DFT results

Q: What does r2SCAN+SOC give for the vanadium chromium aluminum carbide VCr3Al2C2 (P3m1)?
A: The orbital moments (spins along [0.50 1 −0.66], V) is 0.001 μB and the orbital moments (spins along [0.50 1 0.06], V) is -0.006 μB.

Q: What does r2SCAN+SOC give for iron tetraboride (P63/mmc)?
A: The orbital moments (spins along c, Fe) is 0.011 μB and the orbital moments (spins along a, Fe) is 0.012 μB.

Task: estimate the r2SCAN+SOC result for MnFe14Ge (Cmmm).
Answer: orbital moments (spins along b, Mn) 0.002 μB and orbital moments (spins along c, Mn) 0.005 μB

Task: estimate the r2SCAN+SOC result for LaZrFe10 intermetallic (Pmmm).
Answer: orbital moments (spins along c, La) -0.016 μB, orbital moments (spins along c, Zr) -0.021 μB, orbital moments (spins along b, La) -0.015 μB and orbital moments (spins along b, Zr) -0.022 μB

Q: What does r2SCAN+SOC give for Hf2CrZn (P4/mmm)?
A: The orbital moments (spins along c, Hf) is -0.047 μB and the orbital moments (spins along a, Hf) is -0.038 μB.

Task: estimate the r2SCAN+SOC result for rutile manganese(II) fluoride.
Answer: orbital moments (spins along c, Mn) 0.002 μB and orbital moments (spins along a, Mn) 0.002 μB

Task: estimate the r2SCAN+SOC result for Co6NiRh (Amm2).
Answer: orbital moments (spins along a, Rh) 0.065 μB and orbital moments (spins along c, Rh) 0.064 μB

Task: estimate the r2SCAN+SOC result for CrMn4Co10Si5 (R-3m).
Answer: orbital moments (spins along c, Cr) -0.007 μB and orbital moments (spins along a, Cr) -0.006 μB